the Σ11 (332)[1-10] symmetric tilt grain boundary in rock-salt TiN was studied in PBEsol + Landauer transport (remark: the same calculation in r2SCAN missed its lab check on pure metals' clean boundaries), where its specific resistance equals 1.11 fΩ m², its mean electron reflection probability equals 59.2 % and its Landauer conductance per area equals 0.5351 ×10¹⁵ S/m².

Within r²SCAN + Landauer transport, the fcc Cu(111) / D513 Cu2Al3(11-20) junction (lower crystal first, 20:3 ratio of surface cells, max. strain 1.6%, 13° between close-packed directions of adjacent crystals) (remark: this method missed its lab check on sharp joins of pure metals; an idealized interface) is found to have a specific resistance of 1.10 fΩ m², a mean electron reflection probability (incident from the lower Cu) of 63.1 %, a mean electron reflection probability (incident from the upper Cu2Al3) of 27.4 % and a Landauer conductance per area of 0.4125 ×10¹⁵ S/m².

the Σ21 (4-21)[11-2] symmetric tilt grain boundary in L12 Al3Sc was studied in PBEsol + Landauer transport (remark: the same calculation in r2SCAN missed its lab check on pure metals' clean boundaries), where its specific resistance equals 1.57 fΩ m², its mean electron reflection probability equals 47.3 % and its Landauer conductance per area equals 0.3017 ×10¹⁵ S/m².

the bcc W(110) / C11b WSi2(110) junction (lower crystal first, 10:4 ratio of surface cells, max. strain 0.5%, 5° between close-packed directions of adjacent crystals) was studied in PBEsol with spin–orbit coupling + Landauer transport (remark: the same calculation in r2SCAN missed its lab check on sharp joins of pure metals; an idealized interface; sensitive to the cell, as the crystal has few channels), where its specific resistance equals 11.1 fΩ m², its mean electron reflection probability (incident from the lower W) equals 91.4 %, its mean electron reflection probability (incident from the upper WSi2) equals 51.5 % and its Landauer conductance per area equals 0.06464 ×10¹⁵ S/m².

Within r²SCAN + Landauer transport, the asymmetric 61.9° grain boundary (1 -5 5)/(-7 -1 1) (Σ17) in fcc Ag (remark: this method missed its lab check) is found to have a specific resistance of 0.152 fΩ m², a mean electron reflection probability (incident from the (1 -5 5) grain) of 13.5 %, a mean electron reflection probability (incident from the (-7 -1 1) grain) of 10.3 % and a Landauer conductance per area of 0.7814 ×10¹⁵ S/m².

Within LAK + Landauer transport, the CsCl-type NiAl(110) / C11b WSi2(110) junction (listed from the bottom up, matched at 8:5 surface cells, strained by up to 1.6%, each crystal's close-packed rows turned from the last one's by 24°) (remark: the same calculation in r2SCAN missed its lab check on sharp joins of pure metals; an idealized interface; sensitive to the cell, as the crystal has few channels) is found to have a specific resistance of 9.44 fΩ m², a mean electron reflection probability (incident from the lower NiAl) of 93.0 %, a mean electron reflection probability (incident from the upper WSi2) of 44.2 % and a Landauer conductance per area of 0.07269 ×10¹⁵ S/m².

the asymmetric 35.4° grain boundary (1 -4 1)/(-11 -4 5) (Σ27) in CsCl-type IrAl was studied in PBEsol with spin–orbit coupling + Landauer transport (remark: the same calculation in r2SCAN missed its lab check on pure metals' clean boundaries; may not be converged), where its specific resistance equals 8.34 fΩ m², its mean electron reflection probability (incident from the (1 -4 1) grain) equals 72.2 %, its mean electron reflection probability (incident from the (-11 -4 5) grain) equals 72.1 % and its Landauer conductance per area equals 0.08646 ×10¹⁵ S/m².

the bcc W(110)/N/bcc W(110) junction with 12.3 N atoms per nm² (lower layer first, close-packed rows parallel) was studied in PBEsol + Landauer transport (remark: the same calculation in r2SCAN missed its lab check on sharp joins of pure metals; an idealized interface), where its specific resistance equals 1.34 fΩ m², its mean electron reflection probability equals 54.4 % and its Landauer conductance per area equals 0.4059 ×10¹⁵ S/m².

Si-terminated fluorite CoSi2(111) joined to a like-terminated fluorite CoSi2(111) slab through 11.4 × 10¹⁴ atoms cm⁻² of carbon (from bottom to top, no twist between close-packed directions, aligned leads) was studied in r²SCAN + Landauer transport (remark: this method missed its lab check on sharp joins of pure metals; an idealized interface; a lower structure may exist), where its specific resistance equals 2.85 fΩ m², its mean electron reflection probability equals 70.2 % and its Landauer conductance per area equals 0.2465 ×10¹⁵ S/m².

Within r²SCAN + Landauer transport, the Σ29 (520)[001] symmetric tilt grain boundary in CsCl-type RuAl (remark: this method missed its lab check on pure metals' clean boundaries; a lower structure may exist) is found to have a specific resistance of 2.38 fΩ m², a mean electron reflection probability of 75.9 % and a Landauer conductance per area of 0.3185 ×10¹⁵ S/m².

the (21-32) twin boundary in hcp Zr was studied in LAK + Landauer transport (remark: the same calculation in r2SCAN missed its lab check), where its specific resistance equals 3.08 fΩ m², its mean electron reflection probability equals 59.8 % and its Landauer conductance per area equals 0.1944 ×10¹⁵ S/m².

the W-terminated WC-type WC(0001) / bcc Mo(110) junction (stack given from the bottom up, 14/15 in-plane cell matching, maximum strain 1.1%, parallel close-packed rows) was studied in PBEsol + Landauer transport (remark: the same calculation in r2SCAN missed its lab check on sharp joins of pure metals; an idealized interface), where its specific resistance equals 5.13 fΩ m², its mean electron reflection probability (incident from the lower WC) equals 44.5 %, its mean electron reflection probability (incident from the upper Mo) equals 89.2 % and its Landauer conductance per area equals 0.1303 ×10¹⁵ S/m².

Within r²SCAN + Landauer transport, the Σ17 (530)[001] symmetric tilt grain boundary in CsCl-type NiAl (remark: this method missed its lab check on pure metals' clean boundaries) is found to have a specific resistance of 0.793 fΩ m², a mean electron reflection probability of 44.8 % and a Landauer conductance per area of 0.5647 ×10¹⁵ S/m².

Within LAK + Landauer transport, the Σ3 (55-1)//(117) asymmetric tilt boundary about [1-10] in body-centered cubic molybdenum (remark: the same calculation in r2SCAN missed its lab check) is found to have a specific resistance of 0.943 fΩ m², a mean electron reflection probability (incident from the (55-1) grain) of 50.8 %, a mean electron reflection probability (incident from the (117) grain) of 53.6 % and a Landauer conductance per area of 0.5535 ×10¹⁵ S/m².

the Σ9 (111)/(-1-15)[1-10] asymmetric tilt grain boundary in bcc Ta was studied in LAK + Landauer transport (remark: the same calculation in r2SCAN missed its lab check; may depend on the cell's size), where its specific resistance equals 1.24 fΩ m², its mean electron reflection probability (incident from the (111) grain) equals 66.7 %, its mean electron reflection probability (incident from the (-1-15) grain) equals 67.7 % and its Landauer conductance per area equals 0.5424 ×10¹⁵ S/m².

Within LDA + Landauer transport, the bcc Mo(110) / 28.3 O atoms per nm² / bcc W(110) junction (layers bottom-up, max. strain 0.3%, close-packed directions parallel) (remark: the same calculation in r2SCAN missed its lab check on sharp joins of pure metals; an idealized interface; its magnetic state is unsure) is found to have a specific resistance of 12.6 fΩ m², a mean electron reflection probability (incident from the lower Mo) of 93.9 %, a mean electron reflection probability (incident from the upper W) of 92.0 % and a Landauer conductance per area of 0.07357 ×10¹⁵ S/m².

the (118)[1-10] symmetric tilt grain boundary in C11b MoSi2 was studied in LAK + Landauer transport (remark: the same calculation in r2SCAN missed its lab check on pure metals' clean boundaries; sensitive to the cell, as the crystal has few channels), where its specific resistance equals 10.9 fΩ m², its mean electron reflection probability equals 56.0 % and its Landauer conductance per area equals 0.05113 ×10¹⁵ S/m².

Within r²SCAN + Landauer transport, the asymmetric 95° grain boundary (-1 -1 0)/(-1 0 1) in FeB-type TiSi (remark: this method missed its lab check on pure metals' clean boundaries; may depend on the cell's size; may not be converged) is found to have a specific resistance of 5.84 fΩ m², a mean electron reflection probability (incident from the (-1 -1 0) grain) of 59.2 %, a mean electron reflection probability (incident from the (-1 0 1) grain) of 57.8 % and a Landauer conductance per area of 0.1002 ×10¹⁵ S/m².

the bcc Mo(110) / D022 Al3Nb(112) junction (stack given from the bottom up, 12/3 in-plane cell matching, maximum strain 0.7%, parallel close-packed rows) was studied in LAK + Landauer transport (remark: the same calculation in r2SCAN missed its lab check on sharp joins of pure metals; an idealized interface; sensitive to the cell, as the crystal has few channels), where its specific resistance equals 9.64 fΩ m², its mean electron reflection probability (incident from the lower Mo) equals 94.1 %, its mean electron reflection probability (incident from the upper Al3Nb) equals 33.6 % and its Landauer conductance per area equals 0.06620 ×10¹⁵ S/m².

Within LAK + Landauer transport, the Σ73 (981)[-111] symmetric tilt grain boundary in fcc Ir (remark: the same calculation in r2SCAN missed its lab check; a lower structure may exist) is found to have a specific resistance of 0.401 fΩ m², a mean electron reflection probability of 44.3 % and a Landauer conductance per area of 1.105 ×10¹⁵ S/m².

Within LAK + Landauer transport, the δ-Ni2Si(010) / 4 atomic planes of hcp Ru(0001) / δ-Ni2Si(010) junction (listed from the bottom up, matched at 2:11:2 surface cells, strained by up to 2.3%, each crystal's close-packed rows turned from the last one's by 1° then 1°) (remark: the same calculation in r2SCAN missed its lab check on sharp joins of pure metals; an idealized interface) is found to have a specific resistance of 2.28 fΩ m², a mean electron reflection probability of 59.5 % and a Landauer conductance per area of 0.2609 ×10¹⁵ S/m².

the (20-21)[1-210] symmetrical tilt boundary in hexagonal close-packed rhenium was studied in r²SCAN + Landauer transport (remark: this method missed its lab check), where its specific resistance equals 0.921 fΩ m², its mean electron reflection probability equals 51.3 % and its Landauer conductance per area equals 0.5566 ×10¹⁵ S/m².

Within LAK + Landauer transport, the fcc Rh (bottom) / fcc Ir (top) interface on (111) planes (layers bottom-up, max. strain 0.6%, close-packed directions parallel) (remark: the same calculation in r2SCAN missed its lab check; an idealized interface) is found to have a specific resistance of 0.0795 fΩ m², a mean electron reflection probability (incident from the lower Rh) of 21.2 %, a mean electron reflection probability (incident from the upper Ir) of 6.49 % and a Landauer conductance per area of 1.743 ×10¹⁵ S/m².

Within PBEsol + Landauer transport, the asymmetric 52.2° grain boundary (3 -4 0)/(2 -11 10) (Σ75) in fcc Rh (remark: the same calculation in r2SCAN missed its lab check) is found to have a specific resistance of 0.423 fΩ m², a mean electron reflection probability (incident from the (3 -4 0) grain) of 49.8 %, a mean electron reflection probability (incident from the (2 -11 10) grain) of 49.2 % and a Landauer conductance per area of 1.169 ×10¹⁵ S/m².